First-principles data

C10H18Cu3N4O16P4 in P-1, #2 | r2SCAN+rVV10 | shear modulus of elasticity: 20.5 GPa | Young's modulus of elasticity: 53.6 GPa | Poisson's ratio σ: 0.31 | mass density: 2.56 g/cc | modulus of hydrostatic compression: 38.2 GPa | A^U: 3.5
CoAuTe2 in R-3m, #166 | DFT (r2SCAN) | intraband plasma frequency: 1.94 eV | rms Fermi velocity ⟨v_F²⟩^(1/2): 3.62 ×10⁵ m/s | figure of merit ρ0λ: 51.2 ×10⁻¹⁶ Ω m² | lowest Drude plasma frequency: 1.90 eV | largest intraband plasma frequency: 1.96 eV | resistivity × MFP along the best axis: 51.0 ×10⁻¹⁶ Ω m²
ScHfFeIr in F-43m | DFT (r2SCAN) | minimum Hf–Fe interatomic distance: 2.76 Å | minimum Sc–Fe interatomic distance: 2.76 Å | minimum Sc–Ir interatomic distance: 2.76 Å
Ta5W4 in I4/mmm, #139 | DFT (r2SCAN) | volume-normalised absorption cross-section of a small spherical particle in water over 400–700 nm: 12 μm²/μm³ | volume-normalised absorption cross-section of a small spherical particle in water over 700–1350 nm: 5.2 μm²/μm³